Task: estimate the HSE03 result for SrPt2SiAl (space group I-4m2, no. 119).
Answer: volume 19 Å³ per atom

Task: estimate the r²SCAN result for TaPt (space group P4/mmm, no. 123).
Answer: energy of formation -0.7 eV per atom